Within OFR2, Au$_3$BiInSn (R3, rhombohedral) is found to have an average DOS within approximately ±0.2 eV of the Fermi level of 0.415 states/eV per atom.
HfNW$_2$ (P4/nmm, tetragonal) (on the lattice of HfTa2N) was studied in AM05, where its average DOS within approximately ±0.2 eV of the Fermi level equals 0.553 states/eV per atom.
Within EV93, GaNiTa (Cmcm, orthorhombic) is found to have an average DOS within approximately ±0.2 eV of the Fermi level of 0.420 states/eV per atom.
Within SCAN+rVV10, RhCo3C (Pm-3m) (on the lattice of RhCo3N) is found to have an average DOS within approximately ±0.2 eV of the Fermi level of 0.769 states/eV per atom, an electron spin polarization in an energy window around E$_F$ of -64.65 % and a largest local magnetic moment (spin contribution) of 1.816 Bohr magnetons.
Within r2SCAN, FeNi$_7$ (P$\bar{6}$m2, hexagonal) is found to have an average DOS within approximately ±0.2 eV of the Fermi level of 1.226 states/eV per atom, an electron spin polarization in an energy window around E$_F$ of -77.84 % and a largest local magnetic moment (spin contribution) of 3.183 Bohr magnetons.
Within PBEsol, Ca$_2$InLaSi (I4mm, tetragonal) (-1% biaxial strain in the (001) plane) is found to have an average DOS within approximately ±0.2 eV of the Fermi level of 1.000 states/eV per atom, a total energy per atom referenced to zero strain of 1.452 meV/atom and a mean biaxial stress (tension positive) of -0.807 GPa.
Within LDA, Mo$_5$Re (C2/m, monoclinic) is found to have an average DOS within approximately ±0.2 eV of the Fermi level of 0.795 states/eV per atom.
MoCrGaC (P-3m1) was studied in AM05, where its average DOS within approximately ±0.2 eV of the Fermi level equals 0.773 states/eV per atom.